r2SCAN on HSE06 geometries predicts that Zr_Si–V_O in α-quartz silicon(IV) oxide [P3221] (charge -1, spin 1/2, about C1 symmetry, nucleus: O with 2 Si at 1.60 to 1.62 Å, 3.63 Å from the atom with the most spin) has a nuclear quadrupole coupling constant of ¹⁷O of -5.14 MHz and a site spin magnetisation (Voronoi-cell integration) of 0.024 electrons. r2SCAN on HSE06 geometries gives Si on Hf's site in HfO2 [Pca21] (charge -1, spin 1/2, about C1 symmetry, nucleus: O with 3 Hf at 2.06 to 2.12 Å, 2.79 Å from the atom with the most spin) (remark: the electron may be partly the host's own) a nuclear quadrupole coupling constant of ¹⁷O of 1.51 MHz and a site spin magnetisation (Voronoi-cell integration) of 0.039 electrons.